Computed values

At the r²SCAN level, a (110) slab of Ti3CrRu4 (P4/mmm, no. 123) (4.3 Å thick) (remark: doubtful) shows a calculated electronic band gap of 0.00 eV.
According to r²SCAN, the (100) surface of Ti4Nb2CN5 (C2/m) (9.1 Å film) has a surface formation energy of 2.66 J m-2.
At the LDA level, a neutral Se vacancy (site 1 of 3) in Mo3VS5Se3 (Pm) (24-atom cell, from the pure elements) (remark: doubtful: it includes the strain energy of another functional's geometry) shows a formation energy E_f of 3.06 eV.
According to LDA, a neutral Sn vacancy (site 8 of 8) in Sn4SiGe3 (Pm) (32-atom cell, from the pure elements) (remark: doubtful: it includes the strain energy of another functional's geometry) has a formation energy E_f of 1.74 eV.
According to r²SCAN, a (001) slab of calcium metagermanate (C2/c, no. 15) (8.0 Å thick) has a CBM depth below vacuum of 3.31 eV.
At the HISS level, a (110) slab of Ge3Si (I-42d, no. 122) (H-passivated thin film, t = 4.0 Å) shows a calculated minimum direct band gap of 3.122 eV.
According to BEEF-vdW, a (100) slab of La3Cu (Pnma, no. 62) (10.5 Å thick) has a density of states within about 0.2 eV of the Fermi energy of 1.482 states/eV per atom.
At the GGA-PBEsol level, a Hf(Zr) center in Sc2ZrS3 (P63/mmc, no. 194) (substituted fraction x = 1/6) shows a density of states within about 0.4 eV of the Fermi energy of 0.454 states/eV per atom.
According to PET-OMAD-S (machine-learned potential), copper germanide (Pm-3m, no. 221) has an average volume per atom of 12.2 Å^3/atom.
At the r2SCAN+rVV10 level, a S(N) center (next to 3 V and 3 W) in CrV2WN4 (P-6m2, no. 187) (substituted fraction x = 1/16) shows a substitutional energy of 3.15 eV.
According to HSE, the (110) surface of CoNi3Cu2 (P4mm) (5.2 Å film) (remark: doubtful: the cells may be in different spin or electronic states, so their differences needn't come from the stated change) has a work function φ of 4.18 eV.
At the HISS level, a (101) slab of Ti5Ru4Al (P4/mmm, no. 123) (12.0 Å thick) (remark: doubtful: it includes the strain energy of another functional's geometry) shows a surface formation energy of 2.94 J m-2.